at 1064 nm, r2SCAN carried to HSE06's gap by Miller's rule predicts that sodium lithium vanadium oxide (NaLiV2O6) (#146) (wavelength: 1064) has a largest effective NLO coefficient among phase-matching directions at 1064 nm of 11.10 pm/V, a NLO FOM d²/n³ (phase-matched, 1064 nm) of 11.05 pm²/V², a Kurtz–Perry effective NLO coefficient dKP at a fundamental wavelength of 1064 nm of 16.71 pm/V and a largest nonlinear optical coefficient d at 1064 nm with all waves polarised in the same direction of 21.53 pm/V.